According to DFT (r2SCAN), an O interstitial near where Al2O3 meets the (0001) face of GaN (5.9 Å into the GaN from interface 1, the Ga face, (0001), of GaN against Al2O3, bonded to 4 Ga at charge +2, bonded to 3 Ga + 1 N at charge 0) (remark: one site in one model; includes a wider rearrangement of the stack; the defect moves or rebonds away from this site; the same calculation in HSE06 missed its lab check) has an effective correlation energy U (charge +1) of 0.08 eV.

According to hybrid DFT (HSE06), an H interstitial near where Si3N4 meets the (1-100) face of GaN (5.8 Å into the GaN from interface 2, bonded to 1 Ga + 1 N at charge +1, bonded to 3 Ga at charge -1) (remark: one site in one model; the H stays a proton, with its electrons on the stack's own atoms; this method missed its lab check) has an effective correlation energy U (charge 0) of -1.45 eV.

According to DFT (r2SCAN), O interstitial near the amorphous SiO2/amorphous InGaZnO4 interface (site 4.7 Å deep on the a-InGaZnO4 side of interface 1, coordination 1 Ga + 1 In + 1 O for q = +2, 2 Ga + 2 In for q = -2) (remark: one site in one model; the defect moves or rebonds away from this site; its depth differs with its charge; the same calculation in HSE06 missed its lab check) has an effective correlation energy U (charge +1) of -0.06 eV.

At the DFT (r2SCAN) level, a Ge vacancy near the pseudomorphic Si0.5Ge0.5/Si(001) interface (7.7 Å into Si0.5Ge0.5 from interface 1, local environment 3 Ge + 1 Si) (remark: one site in one model; a nearby site is lower; a lower state of another sort isn't counted; the defect moves or rebonds away from this site; the same calculation in HSE06 missed its lab check) shows an effective correlation energy U (charge -1) of 0.09 eV.

According to TASK, O interstitial close to the Si(001)/Si4O5N2 interface (d = 0.1 Å from interface 1 into a-Si4O5N2, bonding: 2 Si (q = 0), 2 Si (q = -2)) (remark: one site in one model; its rebonding leaves an atom further out short of a bond; the same calculation in HSE06 missed its lab check) has an effective correlation energy U (charge -1) of -3.51 eV.

According to HISS, interstitial H near the orthorhombic Hf0.5Zr0.5O2(100)/amorphous Al2O3 interface (1.4 Å inside a-Al2O3 from interface 1, coordinated by 1 O (q = +1) or by 1 Hf and 1 Zr (q = -1)) (remark: one site in one model; the H stays a proton, with its electrons on the stack's own atoms; its depth differs with its charge; the same calculation in HSE06 missed its lab check) has an effective correlation energy U (charge 0) of -2.11 eV.

According to TASK, a Ge monovacancy in the vicinity of the Si0.75Ge0.25(001)/SiO2 interface with Si0.75Ge0.25 epitaxially strained to Si (6.1 Å into Si0.75Ge0.25 from interface 2, local environment 1 Ge + 3 Si) (remark: one site in one model; a nearby site is lower; a lower state of another sort isn't counted; not converged with the cell's size; the same calculation in HSE06 missed its lab check) has an effective correlation energy U (charge 0) of 0.54 eV and an effective correlation energy U (charge -1) of 0.26 eV.

According to hybrid DFT (HSE06), a Ge vacancy near the relaxed Si0.25Ge0.75(001)/SiO2 interface (6.1 Å into Si0.25Ge0.75 from interface 2, local environment 3 Ge + 1 Si) (remark: one site in one model; a nearby site is lower; a lower state of another sort isn't counted; this method missed its lab check) has an effective correlation energy U (charge -1) of 0.43 eV, an effective correlation energy U (charge -2) of 0.19 eV and an effective correlation energy U (charge -3) of 0.30 eV.

According to DFT (r2SCAN), an interstitial C atom close to the interface between SiO2 and 4H-SiC(1-100) (in SiO2 (amorphous), d = 5.1 Å from interface 2, bonded neighbours 1 O + 1 Si and 1 O + 2 Si in charge states +2 and -2, respectively) (remark: one site in one model; includes a wider rearrangement of the stack; the defect moves or rebonds away from this site; not converged with the cell's size; the same calculation in HSE06 missed its lab check) has an effective correlation energy U (charge +1) of 0.00 eV.

According to hybrid DFT (HSE06), vacant O site near the boundary between non-crystalline ZrO2 and non-crystalline Al2O3 (3-coordinated site (all Al) in amorphous Al2O3, 1.9 Å away from interface 1) (remark: one site in one model; includes a wider rearrangement of the stack; not converged with the cell's size; a lower structure may be missing; this method missed its lab check) has an effective correlation energy U (charge +1) of -3.04 eV.

According to hybrid DFT (HSE06), a Si monovacancy near the interface between SiO2 and Si(111) (1.5 Å into Si from interface 2, 4-fold Si-coordinated site) (remark: one site in one model; the defect moves or rebonds away from this site; includes a wider rearrangement of the stack; the carrier is trapped on other atoms nearby; this method missed its lab check) has an effective correlation energy U (charge 0) of 1.14 eV.

At the HISS level, an In vacancy close to the interface between Al2O3 and the In-terminated InP(001) surface (1.2 Å deep in InP, measured from interface 1 (upper cation-terminated (001) face of InP against Al2O3), 2 O + 2 P neighbours) (remark: one site in one model; the same calculation in HSE06 missed its lab check) shows an effective correlation energy U (charge -2) of 0.14 eV.